With ωB97M-V/SMD//B3LYP-D4 with no outer waters, we obtain for aqueous [Fe(NH3)2(OH)(H2O)2]⁺ (trigonal bipyramidal, quintet) a Wiberg bond order of the Fe–NH3 bond of 0.22, a WBI(Fe–OH) of 0.40 and a Wiberg bond index (WBI) of the Fe–water bond of 0.12.